First-principles data

Within r2SCAN+rVV10, double perovskite Sr2AlTaO6 [Fm-3m] is found to have an averaged effective mass of the heavier carrier type (electron or hole) of 1.78 m₀ and an average effective mass m* of the heavier charge carrier relative to that of the lighter one of 1.81.

Within r2SCAN, monoclinic silver diphosphide (AgP₂) [P2₁/c, #14] is found to have an averaged effective mass of the heavier carrier type (electron or hole) of 0.46 m₀.